Calculated properties

- Hf8Al4CN3 [P-3m1], +1.5% biaxial strain in the (0001) plane: SevenNet-l3i5 (machine-learned potential) E_strain 5.334 meV/atom, mean in-plane normal stress in the tension-positive convention 3.492 GPa